formula	space group	system	method	remark	result
Hg2PBr	P3m1	on the lattice of Hg2AsBr	PBE	-	D(E) averaged from about 0.2 eV below to about 0.2 eV above EF 0.302 states/eV per atom; average vF 5.709 10⁵ m/s
CaPd2As2	I4/mmm	-	PBE	-	D(E) averaged from about 0.2 eV below to about 0.2 eV above EF 0.391 states/eV per atom; direction-averaged ωp 4.828 eV; ωp (basal plane) 4.246 eV; intraband plasma energy for polarisation parallel to the c axis 5.819 eV; product of resistivity and electron mean free path, averaged over directions 14.60 10⁻¹⁶ Ω m²; in-plane ρλ product 18.09 10⁻¹⁶ Ω m²
WMoO6	Amm2	+1.12% shear strain between [010] and [001]	vdW-DF-C09	doubtful	effective mass of electrons 0.38 m_e
Ru2PtPd2Ni3	Pmm2	-	PBEsol	-	crystal density 12.74 g/cc; average nearest-neighbour interatomic distance 2.584 angstrom; a-axis length 3.648 angstrom; lattice parameter b 3.761 angstrom; c-axis length 7.468 angstrom; Ru-site bond length averaged over the 12 nearest neighbours 2.627 angstrom